Calculated properties

compound	system	method	remark	result
an O vacancy near the interface of amorphous Al2O3 on amorphous InGaZnO4	4.3 Å into the amorphous Al2O3 from interface 1, at a site bonded to 4 Al	DFT-HSE06	one site in one model; one charge is only metastable; this method missed its lab check	defect level (+1/0) above EV of a-InGaZnO4 4.00 eV; EC − Et (+1/0, a-InGaZnO4) -1.38 eV; defect level (+1/0) above EV of a-Al2O3 3.77 eV; EC − Et (+1/0, a-Al2O3) 1.67 eV
missing O atom with N added, near the boundary of amorphous SiO2 on amorphous InGaZnO4 (model 2)	0.5 Å into the amorphous InGaZnO4 from interface 2	DFT-r2SCAN	one site in one model; the glass itself may hold the carrier; the same calculation in HSE06 missed its lab check	defect level (+1/-1) above EV of a-InGaZnO4 0.66 eV